Calculated properties

r²SCAN run on 4H-SiC (P63mc), H–S complex (H_i–S_C), C_k site, net magnetic moment 0 μB when the charge is +3 and 1 μB when it is +2 (remark: a lower electronic state was found; it has rearranged away from the named sites; one charge is never the lowest (negative U); the pair isn't bound at some charges; such values missed their lab check) finished: relaxation energy in charge state +3, from the equilibrium geometry of charge state +2 = 2.19 eV
PBE0-D3(BJ)//ωB97X-D3(BJ) run on association complex formed by PtCl2(CO)2 and Al(C2H5)3 in the gas phase before they exchange ligands to yield Pt(C2H5)Cl(CO)2 and Al(C2H5)2Cl, 2S+1 = 1 (remark: not checked against measurements) finished: 298 K enthalpy referenced to the isolated reactants = -53.2 kJ mol⁻¹
BEEF-vdW on rescaled rev-vdW-DF2 geometries run on F diffusion toward the bulk at the Ru/Si-terminated (110) face of RuSi in the CsCl-type structure, F coverage 9.6 nm⁻² (7 per cell), least strongly bound atom, lowest-energy adsorption site → lowest-energy subsurface site (depth ≤ 2.15 Å), others stay on the surface (remark: not checked against measurements; metastable, as a structure with another adatom moved lies lower; the saddle leads to a state with a displaced host atom) finished: overall activation barrier E_a (not ZPE-corrected) = 3.93 eV
r²SCAN run on amorphous oxide with a metal composition of In:Ga:Zn = 1:2:1, O atom (bonded to 1 Ga and 3 Zn; 3.53 Å from the defect) at an O vacancy with one H 2.4 Å away (charge -1; as H on metal; the missing O was bonded to 3 Ga; the metals nearest to the vacant site are Ga at 1.4 Å, Zn at 2.0 Å, Ga at 2.3 Å, Zn at 3.0 Å and Ga at 3.2 Å) (remark: such values missed their lab check; a learned potential made the glass; metals trap two of the electrons, and in HSE06 such forms are almost never as stable as charge +1) finished: ¹⁷O NMR quadrupolar coupling parameter C_Q = -2.18 MHz, EFG tensor asymmetry = 0.42
RPBE on r2SCAN geometries run on O/Mo(110) (2×1), θ = 0.5 ML, threefold-hollow adsorption, one impact of a neutral 50 eV Ar atom, incident along the normal, on a line that passes 0.97 Å from Mo 0.1 Å below the top and 1.70 Å from Mo at the top, slab at 0 K (remark: not checked against measurements; a longer run might end differently; one trajectory, not a mean) finished: ΔE from the pre-impact slab and free projectile to the relaxed slab and everything that left it, at rest = 0.28 eV
r²SCAN run on amorphous ternary oxide containing indium and gallium in a mole ratio of 1 to 1, O atom (bonded to 3 Ga; 2.43 Å from the defect) at interstitial H (charge +1; as a hydroxyl; nearest metals Ga at 2.5 Å, In at 2.6 Å, Ga at 2.6 Å, Ga at 2.7 Å and In at 2.8 Å) (remark: such values missed their lab check; a learned potential made the glass; includes a lasting rearrangement of the glass) finished: ¹⁷O NMR quadrupolar coupling parameter C_Q = 6.21 MHz, EFG tensor asymmetry = 0.33
RPBE at r2SCAN's lattice run on zinc-blende SiGe (F-43m), vacancy of Ge next to interstitial O, an ordered alloy, charge 0, C2v symmetry, local vibrational mode: the 2nd highest of 5, mostly of atoms other than the defect's O finished: harmonic vibrational frequency (64-site supercell, single k-point) = 512 cm⁻¹
HSE run on A-La2O3, Sb incorporated on the La sublattice, total magnetization (μB): 0 for q = +2, 1 for q = +1, metastable minimum for q = +2 (remark: one charge is never the lowest (negative U)) finished: generalized coordinate change ΔQ, charge states +2/+1 = 4.59 amu^½ Å, ΔR_max between charge states +2 and +1 = 0.45 Å
DD-PBE0 on HSE06 geometries run on baddeleyite-type HfO2, H–In complex (H_i–In_Hf), +1 charge state, S = 1/2, symmetry close to C1 finished: spin population summed over all H atoms = 0.00 electrons, spin population summed over all Hf atoms = -0.03 electrons, spin population summed over all In atoms = 0.00 electrons, spin population summed over all O atoms = 1.03 electrons
DD-r2SCAN run on rhombohedral perovskite LaAlO3, Cu incorporated on the Al sublattice, total magnetic moment 1 μB for q = -1 and 0 μB for q = -2 finished: generalized coordinate change ΔQ, charge states -1/-2 = 2.50 amu^½ Å, ΔR_max between charge states -1 and -2 = 0.15 Å
binary-encounter-Bethe (BEB) theory on G0W0 levels//ωB97X-D3(BJ) run on gaseous CuCp(C2Me2), name: (2-butyne)(cyclopentadienyl)copper (remark: not checked against measurements) finished: total ionisation cross section σ_ion for 50 eV electrons = 24.1 Å², total ionisation cross section σ_ion for 70 eV electrons = 25.9 Å², total ionisation cross section σ_ion for 100 eV electrons = 25.8 Å², total ionisation cross section σ_ion for 200 eV electrons = 21.4 Å², total ionisation cross section σ_ion for 500 eV electrons = 13.3 Å², total ionisation cross section σ_ion for 1000 eV electrons = 8.28 Å²
r²SCAN run on alpha-quartz SiO2 (P3221), As on Si's site next to S on O's site, in its lowest form at each charge (remark: not checked against measurements) finished: minimum eigenvalue of the elastic dipole tensor P(q = -1), electron chemical potential at the VBM (positive for a defect that expands the host) = 4.7 eV, middle eigenvalue of the elastic dipole tensor, charge state -1, E_F at the valence band maximum (positive for lattice expansion) = 6.2 eV, highest principal component of the elastic dipole tensor, P_max (charge state -1, Fermi level at the valence band maximum, positive for expansion of the host) = 13.2 eV
LDA on r2SCAN+rVV10 geometries run on ferroelectric Pca2_1 Hf0.5Zr0.5O2(001) film sandwiched between Ti-terminated TiN(111) electrodes under short-circuit conditions, 8 cation planes thick, ordered alloy, at +1% biaxial strain, rock-salt TiN strained to fit the film, abrupt single-domain model, polarization counted from cubic fluorite (remark: the same calculation in HSE06 missed its lab check) finished: electron barrier height for polarization directed away from the interface = 0.64 eV, Schottky barrier for electrons Φ_Bn (P toward the contact) = 0.60 eV, p-type Schottky barrier with polarisation pointing away from the interface = 3.36 eV, hole injection barrier at the electrode to which the polarization points = 3.40 eV
HSE06 ΔSCF on r2SCAN+rVV10 geometries run on (001)-oriented anatase TiO2 after surface hydroxylation (4.7 × 10¹⁴ terminal OH groups/cm²), Ti atom (in HI2OTi; bonded to O and 2 I, and to 2 O of the surface) of the adsorbed product of the step O-TiI3* + H2O → O-TiI2(OH)* + HI (earlier: TiI4 binds at O-H and loses I as HI), adsorbed at an areal density of 0.78/nm² (remark: its lab check passed, but had no case like this; the real surface's full reconstruction is left out; its calibration, in a metal, may not carry over; the product may have lower forms; less sure for a transition metal in a compound) finished: Ti 2p3/2 core ionization energy (relative to the vacuum level of the surface with no adsorbate, calibrated using one experimental peak) = 462.79 eV
RPBE run on hcp Ti, Ni-vacancy complex (V_Ti–Ni_Ti), ground-state configuration along the migration path (remark: a rival form or path lies close; the same calculation in PBEsol missed its lab check) finished: defect relaxation volume = -15.1 Å3
r2SCAN with semicore states run on amorphous ternary oxide containing gallium and zinc in a mole ratio of 5 to 1, Ga atom (bonded to 4 O at 1.79 to 1.87 Å), pristine structure from quench run 8 (remark: such values missed their lab check; a learned potential made the glass; the sign means little, as η is near 1) finished: NQCC C_Q for Ga-71 = -17.0 MHz
HSE06 on r2SCAN geometries run on Ga2O3 (amorphous), Ga atom (bonded to 6 O; 3.01 Å from the defect) at an O vacancy holding one H (charge -1; as H on metal; the missing O was bonded to 3 Ga; nearest metals Ga at 1.9 Å, Ga at 2.0 Å, Ga at 2.2 Å, Ga at 3.0 Å and Ga at 3.2 Å) (remark: such values missed their lab check; a learned potential made the glass; metals trap two of the electrons) finished: NQCC C_Q for Ga-71 = 14.4 MHz
r²SCAN run on ScAl (Pm-3m), vacancy-mediated migration of Sn, begun from Sn on an Sc site and an Sc vacancy, lowest pair configuration with Sn relocated to an Al site (remark: this method missed its lab check; the whole cell distorts, so it may depend on the cell's size; may not be converged with the cell's size; an upper bound) finished: activation energy of diffusion at a fixed vacancy concentration = 0.89 eV
harmonic transition-state theory on r2SCAN+rVV10//rev-vdW-DF2 run on reaction Ru(chd)(CO)3* → Ru(CO)3* + chd* on Ru(0001) precovered with 3.8 CO per nm², 1.59 nm² cell, chd: 1,3-cyclohexadiene (remark: the same calculation in rev-vdW-DF2 missed its lab check on clean surfaces' barriers; only an estimate, as no saddle converged; may be too fast, as any rise to the separated fragments isn't counted) finished: log10 of the forward rate coefficient in s⁻¹ at 200 °C = -3.4, log10 of the forward rate coefficient in s⁻¹ at 300 °C = -0.4, log10 of the forward rate coefficient in s⁻¹ at 400 °C = 1.7, log10 γ (reaction probability per gas-phase collision with the surface, no blocking by the layer, 300 °C) = 0.0
HSE06-D3(BJ)//r2SCAN+rVV10 run on otherwise H-terminated Ge(110), reaction SiH2CH3* + H* → SiH2* + CH4(g) (elimination from an adsorbed fragment; the group's CH3 leaves with the other site's H) at two bonded surface atoms (Ge-SiH2CH3 and Ge-H), 1.36 nm² supercell (remark: not checked against measurements; other bonds change too) finished: reverse activation barrier measured from the adsorbed final state = 1.23 eV
LAK on r2SCAN geometries run on amorphous Ga-Zn oxide (Ga:Zn = 2:1), Zn atom (bonded to 4 O; to 5 O without the defect; 2.41 Å from the defect) at an O vacancy (charge +2; the missing O was bonded to 2 Ga and 2 Zn; nearest metals Ga at 2.1 Å, Ga at 2.3 Å, Zn at 2.4 Å, Zn at 2.7 Å and Ga at 3.6 Å) (remark: such values missed their lab check; a learned potential made the glass) finished: ⁶⁷Zn C_Q = -23.5 MHz
r2SCAN molecular dynamics run on initially bare Cu(111), after adding 9.1 Cl per nm², one impact of a neutral 15 eV Ar atom, incident along the normal, aimed at a point 0.1 Å from the middle of the widest gap between the top atoms, on a line that passes 0.09 Å from Cu 0.5 Å below the top and 1.39 Å from Cu 2.5 Å below the top, slab at 0 K (remark: not checked against measurements; the adsorbed layer starts crowded, so much of this may come from its strain's release; one trajectory, not a mean) finished: number of slab bonds that remain broken = 0.00
G0W0@ωB97X-D3(BJ)//ωB97X-D3(BJ) run on gaseous WCl2(OH), name: dichloro(hydroxo)tungsten (remark: not checked against measurements) finished: BE of occupied level 7 (levels counted from the highest, degeneracies grouped) = 12.7 eV, BE of occupied level 8 (levels counted from the highest, degeneracies grouped) = 12.9 eV, BE of occupied level 9 (levels counted from the highest, degeneracies grouped) = 13.6 eV, BE of occupied level 10 (levels counted from the highest, degeneracies grouped) = 13.9 eV, BE of occupied level 11 (levels counted from the highest, degeneracies grouped) = 13.9 eV, BE of occupied level 12 (levels counted from the highest, degeneracies grouped) = 14.0 eV
transition-state theory on HSE06-D3(BJ)//r2SCAN+rVV10 run on (0001) surface of α-Al2O3, hydroxylated with 15.3 bridging OH per nm², reaction O-Al(OMe)2* + H2O → O-Al(OH)(OMe)* + MeOH (co-reactant's ligand exchange; following O-H* + Al(OMe)3 → O-Al(OMe)2* + MeOH; the grafted Al is bonded to one O and two OH of the surface), cell area 1.37 nm² (remark: r2SCAN+rVV10 missed its lab check on barriers; the products lie above the transition state) finished: base-10 logarithm of the forward reaction rate (s⁻¹ per vacant site) for the gaseous reactant at 1 Torr and 100 °C = 5.0, base-10 logarithm of the forward reaction rate (s⁻¹ per vacant site) for the gaseous reactant at 1 Torr and 200 °C = 4.3, base-10 logarithm of the forward reaction rate (s⁻¹ per vacant site) for the gaseous reactant at 1 Torr and 300 °C = 3.9, base-10 logarithm of the forward reaction rate (s⁻¹ per vacant site) for the gaseous reactant at 1 Torr and 400 °C = 3.7, lg(k/s⁻¹) for passage over the barrier from the adsorbed state at 100 °C = 8.6, lg(k/s⁻¹) for passage over the barrier from the adsorbed state at 200 °C = 9.5
transition-state theory on RPBE//r2SCAN+rVV10 run on H-covered InN(0001)-2×2 with N adatoms, reaction Zn(C2H5)2(g) + H* → ZnC2H5* + C2H6(g) (exchange with a surface group; the molecule's C atom bonds to the surface group's H atom, and the rest of the molecule stays on the surface) at a surface N adatom, 1.30 nm² cell (remark: not checked against measurements; a barrierless path may exist; a higher saddle may lie on the way) finished: log₁₀ of the rate of crossing the barrier from the gas, per free site, in s⁻¹, at p = 1 Torr and T = 400 °C = -10.4, log₁₀ of the rate of crossing the barrier from the gas, per free site, in s⁻¹, at p = 1 Torr and T = 550 °C = -8.4, log₁₀ of the rate of crossing the barrier from the gas, per free site, in s⁻¹, at p = 1 Torr and T = 700 °C = -7.0, log10 of the rate constant in s⁻¹ from an intermediate at 400 °C = 2.2, log10 of the rate constant in s⁻¹ from an intermediate at 550 °C = 4.2, log10 of the rate constant in s⁻¹ from an intermediate at 700 °C = 5.6
optB88-vdW//rev-vdW-DF2 run on reaction Ir(hfac)(CO)2* → Ir(CO)2* + hfac* on Ir(211) precovered with 7.7 CO per nm², 1.82 nm² cell, hfac: hexafluoroacetylacetonate (remark: the same calculation in rev-vdW-DF2 missed its lab check on clean surfaces' barriers; only an estimate, as no saddle converged) finished: transition-state level on the energy profile, with the gas-phase reactant as zero = -1.02 eV, transition-state destabilisation relative to the clean surface, both energies referenced to the gas (positive = less stable) = 2.85 eV
harmonic transition-state theory on r2SCAN+rVV10//rev-vdW-DF2 run on Co(CO)4* → Co(CO)3* + CO* step on a mixed Al/Co-terminated CoAl(110) slab carrying 4.4 co-adsorbed CO per nm² beforehand, supercell area of 0.91 nm² (remark: the same calculation in rev-vdW-DF2 missed its lab check on clean surfaces' barriers; an adsorbed state may be short-lived; it may split as it lands; no saddle, as the path falls straight to the products; the slab's lower magnetic state isn't used; may be too fast, as any rise to the separated fragments isn't counted) finished: log10 of the forward rate coefficient in s⁻¹ at 200 °C = 10.5, log10 of the forward rate coefficient in s⁻¹ at 300 °C = 10.9, log10 of the forward rate coefficient in s⁻¹ at 400 °C = 11.2
rev-vdW-DF2//r2SCAN+rVV10 run on Br-covered Si(001)-2×1, neutral N atom on Si's site, 2.36 nm² cell (remark: r2SCAN+rVV10 missed its lab check) finished: ΔE_seg(9→1), site Br lost to the gas phase as ½ Br2, negative = favourable = -0.29 eV
GGA-PBEsol run on β-Si3N4(0001) with 6.0 NH2 and 6.0 NH per nm², band of the C-H stretch of CH2 bonded to two C (the lower in wavenumber of 2 such; one mode per cell) at the reacting site after the step Ru(chd)(CO)3 → Ru(chd)(CO)2* + CO (chd = 1,3-cyclohexadiene), 1.5 nm² cell (remark: not checked against measurements; the product may have lower forms) finished: out-of-plane IR intensity per cell = 0.3 km/mol
transition-state theory with Eckart tunneling on PW6B95-D3(BJ)//ωB97X-D3(BJ) run on Ti(OH)F3 + H2O → Ti(OH)2F2 + HF (gas-phase protonolysis) (remark: the same calculation in ωB97M-V missed its lab check on rates) finished: log10 k_HPL at 100 °C (k in cm³/molecule/s) = -19.8, log10 k_HPL at 200 °C (k in cm³/molecule/s) = -18.6, log10 k_HPL at 300 °C (k in cm³/molecule/s) = -17.7, log10 k_HPL at 400 °C (k in cm³/molecule/s) = -17.1
r²SCAN run on Ga in fcc Al at the Σ = 11 symmetric tilt boundary, GB plane (113), rotation axis [1-10], most favorable segregation site, 1 solute per 0.93 nm² finished: distance from the Ga solute to the nearest Al atom = 2.64 Å, Bader charge of the gallium solute = -0.95 e, Voronoi atomic volume of segregated Ga = 16.6 Å3
LAK ΔSCF on r2SCAN geometries run on TiN(001)–amorphous Al2O3–TiN(001) junction, Ti atom (bonded to 1 H at 1.92 Å and 5 N at 2.04 to 2.16 Å; bonded to the added H; 1.9 Å into the electrode from the electrode's outer plane) at interstitial H (3.6 Å into the electrode from the electrode's outer plane) in a stack (remark: atoms' shifts narrowly missed their lab check; one small model of the interface; the stack has a lower, rebuilt form) finished: Ti 2p3/2 XPS peak position in binding energy (E_F = 0, calibrated to one measured peak) = 454.76 eV, Ti 2p BE shift vs. the mean BE inside the defect-free electrode = -0.29 eV